DFT results

formula & space group & method & result \\
\hline
K2Na2PdSe4 & Cmmm & HSE & theoretical min. direct gap 1.36 eV \\
Mn4FeSb4 & P63/mmc & r²SCAN & average volume per atom 19.5 Å³/atom \\
CsFeZnP2 & P2_1/c & r2SCAN+rVV10 & average volume per atom 22.8 Å³/atom \\
MgVO(PO4) & C2/c & r²SCAN & E_f -2.72 eV atom⁻¹ \\
RhNbO4 & C2/m & r²SCAN & E_f -2.07 eV atom⁻¹ \\
GdYB8 & Cmmm & r²SCAN & ρ_calc 5.41 g/cc; decomposition energy (negative if stable) 0 meV/atom; atomization energy per atom 6.42 eV atom⁻¹; electronic density of states at the Fermi level N(E_F) 0.10 per eV per atom \\
Nb9O18I10 & C2/m & r2SCAN+rVV10 & ρ_calc 5.41 g/cc; decomposition energy (negative if stable) 8 meV/atom; atomization energy per atom 5.59 eV atom⁻¹; electronic density of states at the Fermi level N(E_F) 0.03 per eV per atom \\
CsGaS2 & C2 & r²SCAN & ρ_calc 3.98 g/cc; decomposition energy (negative if stable) 63 meV/atom; atomization energy per atom 3.56 eV atom⁻¹ \\
MnAl2C2 & P2/c & r²SCAN & theoretical E_gap 0.75 eV \\
Gd2Os3Ir & P63/mmc & r²SCAN & ρ_calc 16.47 g/cc; decomposition energy (negative if stable) -14 meV/atom; atomization energy per atom 7.00 eV atom⁻¹; electronic density of states at the Fermi level N(E_F) 0.71 per eV per atom \\
NaBiTi2O6 (BNT) & R3 & the RPA on the volume (on PBEsol's orbitals) & V_0 (RPA) 11.79 Å³/atom \\
RbLuW2O8 & Pbcn & r2SCANh & average volume per atom 16.0 Å³/atom \\
Ni2CuZn & Fm-3m & r²SCAN & average volume per atom 11.2 Å³/atom \\
ZnFe2Se4 & I-4 & r²SCAN & average volume per atom 23.8 Å³/atom \\
CoCrO(PO4) & Pnma & r2SCAN+U & E_f -2.22 eV atom⁻¹ \\
ZrAs & Cmcm & GGA-PBE & net spin moment 0.00 Bohr magnetons per atom \\